DFT results

According to r2SCAN's harmonic phonons, and in part a learned potential's expansion of a structure that it relaxed and DFT didn't, tetragonal AlAsO₄ (space group I4̄, #82) has a band-gap ZPR with r2SCAN phonons of -856 meV, a band gap renormalization at room temperature relative to the static lattice (r2SCAN phonons) of -1190 meV and a band gap temperature coefficient near 300 K (r2SCAN phonons) of -1.732 meV/K.
According to r2SCAN's harmonic phonons, and in part a learned potential's expansion of a structure that it relaxed and DFT didn't, tetragonal ZnInAlS₄ (space group I4̄, #82) has a band-gap ZPR with r2SCAN phonons of -175 meV, a band gap renormalization at room temperature relative to the static lattice (r2SCAN phonons) of -354 meV and a band gap temperature coefficient near 300 K (r2SCAN phonons) of -0.878 meV/K.